Computed values

At the DFT-PBE level, the niobium molybdenum nitride NbMoN2 (No. 164) shows a density of states within about 0.4 eV of the Fermi level of 0.447 states/eV per atom.

According to DFT-PBE, the zirconium titanium palladium silicide ZrTi2PdSi4 (No. 6) has a density of states within about 0.4 eV of the Fermi level of 0.623 states/eV per atom.

According to DFT-PBE, a Sb dopant on a Si site in lanthanum manganese silicide LaMn2Si2 (No. 139) (10% Sb doping, -1.5% biaxial strain in the (001) plane) has a density of states within about 0.4 eV of the Fermi level of 0.585 states/eV per atom, a spin polarisation near the Fermi level of -13.57 %, a net spin moment of the cell of 18.54 μB and a largest spin moment on one atom of 2.188 μB.

According to DFT (LDA), the scandium copper silicide ScCuSi (No. 189) has a density of states within about 0.4 eV of the Fermi level of 0.252 states/eV per atom.

According to DFT-PBEsol, a Ba dopant on a La site in lithium lanthanum antimonide LiLaSb2 (No. 129) (1-in-8 replacement) has a density of states within about 0.4 eV of the Fermi level of 0.302 states/eV per atom.

According to DFT-r2SCAN, Pt6SiGe3 (C2/m) has a density of states within about 0.4 eV of the Fermi level of 0.349 states/eV per atom.

According to DFT-PBEsol, a Sn dopant on an Al site (next to 4 Pt) in Pt-Cu-Al compound Pt3CuAl8 (No. 65) (1-in-16 replacement) has a density of states within about 0.4 eV of the Fermi level of 0.366 states/eV per atom.

According to DFT-PBE, Au4N3Br2Cl (No. 5) has a density of states within about 0.4 eV of the Fermi level of 0.384 states/eV per atom.